Simulation summary

According to r2SCAN+rVV10, VAu5BeSb3 (Pmma) has a cell volume per atom of 20.4 Å³/atom. According to DFT-r2SCAN, Y4B (Cmcm) has a total magnetic moment per atom of 0.39 μ_B/atom. According to r2SCAN+rVV10, monoclinic CrMnTe₂ (P2/c) has a total magnetic moment per atom of 0.00 μ_B/atom. According to DFT-r2SCAN, orthorhombic ordered Sc₀.₇₅Al₀.₂₅N (Cmc2₁) has a ΔH_f of -2.00 eV/atom. At the DFT-r2SCAN level, the (11-22) surface of KBa2RuNb2O9 (P-3m1) shows a surface energy σ of 1.26 J m⁻². At the DFT-PBEsol level, Hf2Co2H (Cmce) shows a cell volume per atom of 12.5 Å³/atom. At the DFT-r2SCAN level, tetragonal C₅Mo₂Ta₅ (I4/mmm) shows a volumetric mass density of 13.36 g cm⁻³, a cohesive energy E_c of 8.02 eV/atom and an electronic density of states at the Fermi level N(E_F) of 0.51 per eV per atom. According to DFT-r2SCAN, cubic MnTa₃Ti₄ (Im3̄m) has a largest atom-resolved magnetic moment of 3.63 Bohr magnetons, a spontaneous magnetization of 0.00 T, a magnitude of the spin polarization at the Fermi level of 0.00 % and an E(lowest non-FM order) − E(FM) of -17 meV per magnetic atom.